DFT results

gas-phase proton-transfer reaction TiHBr₃ + H₂ → TiH₂Br₂ + HBr / collision-limit rate theory on ωB97M-V//ωB97X-D3(BJ) (remark: this method missed its lab check on rates; no saddle was found, and the real rate may be far lower) / upper limit to log10 of the reaction efficiency k/k_coll at 100 °C (high-pressure limit) -23.5 / upper limit to log10 of the reaction efficiency k/k_coll at 200 °C (high-pressure limit) -18.3 / upper limit to log10 of the reaction efficiency k/k_coll at 300 °C (high-pressure limit) -14.9 / upper limit to log10 of the reaction efficiency k/k_coll at 400 °C (high-pressure limit) -12.5
protonolysis reaction InCl₃ + (CH₃)₃CNH₂ → In((CH₃)₃CNH)Cl₂ + HCl in the gas phase / collision-limit rate theory on ωB97M-V//ωB97X-D3(BJ) (remark: this method missed its lab check on rates; no saddle was found, and the real rate may be far lower; the pair may be trapped as a complex) / upper limit to log10 of the reaction efficiency k/k_coll at 100 °C (high-pressure limit) -12.1 / upper limit to log10 of the reaction efficiency k/k_coll at 200 °C (high-pressure limit) -9.8 / upper limit to log10 of the reaction efficiency k/k_coll at 300 °C (high-pressure limit) -8.2 / upper limit to log10 of the reaction efficiency k/k_coll at 400 °C (high-pressure limit) -7.2
gas-phase protolysis Cu(P(CH3)3)(acac) + CH3OH → Cu(P(CH3)3)(CH3O) + Hacac, Hacac: acetylacetone (enol), acac: acetylacetonate / collision-limit rate theory on ωB97M-V//ωB97X-D3(BJ) (remark: this method missed its lab check on rates; no saddle was found, and the real rate may be far lower) / upper limit to log10 of the reaction efficiency k/k_coll at 100 °C (high-pressure limit) -10.6 / upper limit to log10 of the reaction efficiency k/k_coll at 200 °C (high-pressure limit) -8.1 / upper limit to log10 of the reaction efficiency k/k_coll at 300 °C (high-pressure limit) -6.5 / upper limit to log10 of the reaction efficiency k/k_coll at 400 °C (high-pressure limit) -5.4
gas-phase formation of TiH₃Br and AlH₂Br from TiH₂Br₂ and AlH₃ via ligand exchange / collision-limit rate theory on ωB97M-V//ωB97X-D3(BJ) (remark: not checked against measurements; no saddle was found, and the real rate may be far lower; the pair may lose H2 instead; one step's saddle wasn't found in DFT; the pair may be trapped as a complex) / upper limit to log10 of the reaction efficiency k/k_coll at 100 °C (high-pressure limit) -5.1 / upper limit to log10 of the reaction efficiency k/k_coll at 200 °C (high-pressure limit) -3.9 / upper limit to log10 of the reaction efficiency k/k_coll at 300 °C (high-pressure limit) -3.1 / upper limit to log10 of the reaction efficiency k/k_coll at 400 °C (high-pressure limit) -2.5
gas-phase formation of WOClF₃ and Al(CH₃)₂F from WOF₄ and Al(CH₃)₂Cl via ligand exchange / collision-limit rate theory on ωB97M-V//ωB97X-D3(BJ) (remark: not checked against measurements; no saddle was found, and the real rate may be far lower; a second search found a slower path, over a saddle) / upper limit to log10 of the reaction efficiency k/k_coll at 100 °C (high-pressure limit) -0.2 / upper limit to log10 of the reaction efficiency k/k_coll at 200 °C (high-pressure limit) -0.2 / upper limit to log10 of the reaction efficiency k/k_coll at 300 °C (high-pressure limit) -0.2 / upper limit to log10 of the reaction efficiency k/k_coll at 400 °C (high-pressure limit) -0.2
gas-phase formation of HfH₂Cl₂ and BH₂Cl from HfHCl₃ and BH₃ via ligand exchange / collision-limit rate theory on ωB97M-V//ωB97X-D3(BJ) (remark: not checked against measurements; no saddle was found, and the real rate may be far lower; the pair may be trapped as a complex) / upper limit to log10 of the reaction efficiency k/k_coll at 100 °C (high-pressure limit) -14.5 / upper limit to log10 of the reaction efficiency k/k_coll at 200 °C (high-pressure limit) -11.2 / upper limit to log10 of the reaction efficiency k/k_coll at 300 °C (high-pressure limit) -9.1 / upper limit to log10 of the reaction efficiency k/k_coll at 400 °C (high-pressure limit) -7.6